Calculated properties

Formula; System; Method; Remark; Closest bonding distance of adsorbate H to surface Hf [Å]; Largest Si-H bond length change upon adsorption [Å]; Largest Si-N bond length change upon adsorption [Å]; Largest C-N bond length change upon adsorption [Å]
SiH2(NHtBu)2 adsorbed on fluorinated monoclinic HfO2(-111), with 18.3 F per nm²; intact molecule, surface coverage 0.76 nm^-2; r²SCAN+rVV10; "the surface is metastable, as it has a lower form; a bond of the surface opens"; 2.08; 0.081; -0.037; 0.020